DFT results

At the r2SCAN+SOC level, Pd5Zn (No. 65) shows a formation energy of -0.25 eV/atom.

At the PBEsol level, Ba2Cd3Ge (No. 166) shows an average volume per atom of 27.0 A^3/atom.

At the PBEsol+DMFT level, CsKMnF2Cl4 (No. 119) shows a maximum PM-phase persistent d-shell moment of 3.142 Bohr magnetons and an instantaneous d-shell moment (maximum over sites) of 3.334 Bohr magnetons.

According to r2SCAN, RhPt2Sn (No. 123) ([110] axis strained uniaxially by +1.2%) has a cell parameter a of 3.970 Å, a cell parameter along the c axis of 4.041 Å, a ρ_calc of 15.96 g/cm3, an average distance from each atom to its closest neighbor of 2.787 Å, a shortest center-to-vertex distance in the Pt coordination polyhedron of 2.787 Å and a d_max from Pt to its first coordination shell of 2.832 Å.

According to r2SCAN, Mg2CdZnTe4 (P-4m2) has an average volume per atom of 32.8 A^3/atom.

According to PET-OMat-S (machine-learned potential), CaLaNi2As2 (P-3m1) has a Voigt–Reuss–Hill shear modulus of 36.72 GPa, a modulus of elasticity (Hill average) of 95.36 GPa, an elastic modulus C11 of 150.2 GPa, an elastic modulus C12 of 79.49 GPa, an elastic modulus C13 of 42.11 GPa and an elastic modulus C33 of 106.6 GPa.

At the r2SCAN level, LiNaAl2S4 (No. 82) shows a ρ_calc of 2.059 g/cm3, an average distance from each atom to its closest neighbor of 2.345 Å, a cell parameter a of 5.949 Å, a cell parameter along the c axis of 9.669 Å and a mean Na-site bond distance (CN = 4) of 2.695 Å.

At the PBEsol level, Mg3Mn3Se4Te2 (No. 156) (in the Mg3Zn3Se4Te2 lattice) (remark: without LO-TO splitting) shows a highest phonon wavenumber at q = 0 (without LO–TO splitting) of 299 1/cm.

At the MACE-MPA-0 (machine-learned potential) level, YAlP2 (P3m1) shows a frequency of the lowest Γ-point optical mode (negative values denote imaginary frequencies) of 20.51 1/cm.

According to PBE0, AgScGeO4 (No. 82) has a calculated smallest valence-to-conduction band gap at the same k-point of 4.785 eV.

According to DD-RSH-CAM, CaHe2SnF6 (Fm-3m) has a calculated E_gap of 13.87 eV.

At the r2SCAN level, Na2Ag2Br3I (C2) shows a calculated E_gap of 2.76 eV.